Calculated properties

With rev-vdW-DF2, we obtain for Al(iPr-amd)Cl2 adsorbed on Al/Co-terminated CoAl(110) (iPr-amd: N,N'-diisopropylacetamidinate) (remark: the program warned about an electronic state) a shortest bond from adsorbate Al to surface Co of 2.31 Å, a shortest bond from adsorbate Al to surface Al of 2.72 Å, a shortest bond from adsorbate N to surface Al of 2.16 Å, a shortest bond from adsorbate N to surface Co of 2.06 Å, a shortest bond from adsorbate H to surface Co of 1.83 Å and a shortest bond from adsorbate Cl to surface Co of 2.43 Å.